Calculated properties

Formula; Symmetry; Method; Remark; E_form [eV per atom]
Ba4Zn3Al; Pmm2; GAM; doubtful: it includes the strain energy of another functional's geometry; 0.25
Ta5Mn; Cmmm; RPA@r2SCAN; -; -0.01
Cu3AgSn2S4Se2; P1; DFT (PBEsol); -; -0.30
Ca3STe2; P6_3/mmc; r2SCAN meta-GGA; -; -2.01
Hf2TaGe6; C222; r2SCAN meta-GGA; -; -0.35
Mg2PtPd; Cmmm; HSE06 hybrid DFT; -; -0.94
Zr3WN6; Cmc2_1; DFT (PBEsol); -; -1.35
HfTaSe2Te2; Cm; r2SCAN meta-GGA; doubtful: it includes the strain energy of another functional's geometry; -0.91